DFT results

Al2Ni3As in R-3m was studied in MACE-MPA-0 (machine-learned potential), where its volume equals 13 Å³/atom.